First-principles data

## reaction Ni(Me-amd)2(g) + 4 Zn(C2H5)2(g) → Ni(s) + 4 Zn(g) + 10 C2H4(g) + 4 HCN(g) + 7 H2(g), Me-amd: N,N'-dimethylacetamidinate
CCSD(T) with measured sublimation enthalpies results
reaction enthalpy at 298 K: 13.88 eV

## Pt(CH3)2(CO)2/N2O process for Pt, Pt(CH3)2(CO)2(g) + 2 N2O(g) → Pt(s) + 4 CO(g) + 3 H2(g) + 2 N2(g)
ωB97M-V with measured sublimation enthalpies results
remark: this method missed its lab check
reaction enthalpy at 298 K: -4.20 eV

## reaction Ta(N(CH3)2)5(g) + 31/9 [Al(CH3)2Cl]2(g) + 2 H2(g) → Al3Ta(s) + 4/9 Al(CH3)3(g) + 31/9 Al(CH3)Cl2(g) + 5 CH3NCH2(g) + 9 CH4(g)
ωB97M-V with measured sublimation enthalpies and rev-vdW-DF2's formation energy of the solid results
remark: this method missed its lab check
reaction enthalpy at 298 K: 5.14 eV

## WOF4(gas) + CH3OH(gas) → W(solid) + CO2(gas) + 4 HF(gas)
ωB97M(2) with measured sublimation enthalpies results
remark: the same calculation in ωB97M-V missed its lab check
reaction enthalpy at 298 K: 2.40 eV

## reaction MoO2(acac)2(g) + 1/3 H2O(g) → Mo(s) + 19/3 CO(g) + 11/3 CH4(g), acac: acetylacetonate
ωB97M-V with measured sublimation enthalpies results
remark: this method missed its lab check
reaction enthalpy at 298 K: 2.97 eV

## reaction TiCpCl3(g) + 7/2 SiH3N(CH3)2(g) → TiSi2(s) + 7/2 CH3NCH2(g) + 3/2 SiCl2(g) + 5/2 C2H2(g) + 7 H2(g)
CCSD(T) with measured sublimation enthalpies and rev-vdW-DF2's formation energy of the solid results
reaction enthalpy at 298 K: 11.63 eV

## reaction Ni(EtCp)2(g) + 11/2 [AlH(CH3)2]2(g) → NiAl3(s) + 2 Al(EtCp)(CH3)2(g) + 6 Al(CH3)3(g) + 11/2 H2(g)
ωB97M(2) with measured sublimation enthalpies and rev-vdW-DF2's formation energy of the solid results
remark: the same calculation in ωB97M-V missed its lab check
reaction enthalpy at 298 K: 1.46 eV

## reaction Mo((CH3)3CN)2(N(CH3)2)2(g) + 2 SiH4(g) → MoSi2(s) + 2 CH3C(CH2)CH3(g) + 2 CH3NCH2(g) + 6 H2(g) + N2(g)
ωB97M(2) with measured sublimation enthalpies and rev-vdW-DF2's formation energy of the solid results
remark: the same calculation in ωB97M-V missed its lab check
reaction enthalpy at 298 K: 0.81 eV

## reaction 31 Ni(CH2CHCH2)2(g) + 6 Si2Cl6(g) + 18 H2(g) → Ni31Si12(s) + 31 CH3CHCH2(g) + 31 CH2CCH2(g) + 36 HCl(g)
ωB97M-V with measured sublimation enthalpies and rev-vdW-DF2's formation energy of the solid results
remark: this method missed its lab check
reaction enthalpy at 298 K: -11.17 eV

## reaction of 4 Ti(CH3)Cl3 with one Al(CH3)3, both gaseous, to give solid TiAl plus 3 TiCl4 and 7 CH3 in the gas phase
ωB97M(2) with measured sublimation enthalpies and rev-vdW-DF2's formation energy of the solid results
remark: the same calculation in ωB97M-V missed its lab check
reaction enthalpy at 298 K: 11.08 eV

## reaction NiCp(NO)(g) + 2/3 Si3H8(g) → NiSi2(s) + CpH(g) + 13/6 H2(g) + NO(g)
CCSD(T) with measured sublimation enthalpies and rev-vdW-DF2's formation energy of the solid results
reaction enthalpy at 298 K: -0.96 eV

## reaction Co(acac)2(g) + Si2H6(g) → CoSi2(s) + 2 CH3CCH(g) + 2 HCHO(g) + 2 CO(g) + 4 H2(g), acac: acetylacetonate
ωB97M-V with measured sublimation enthalpies and rev-vdW-DF2's formation energy of the solid results
remark: this method missed its lab check
reaction enthalpy at 298 K: 5.43 eV